First-principles data

Task: estimate the SevenNet-0+D3(BJ) (machine-learned potential) result for HfZrS4 in Pmmn.
Answer: formation energy -1.55 eV/atom

Q: What does vdW-DF give for orthorhombic RuPtO4 in Cmmm?
A: The formation energy is -0.93 eV/atom.

Task: estimate the PBE+U result for orthorhombic RbMnPtF5 in Imma.
Answer: formation energy -2.41 eV/atom

Q: What does PBE give for tetragonal Ca2TiSnO6 in P4/mmm?
A: The formation energy is -2.58 eV/atom.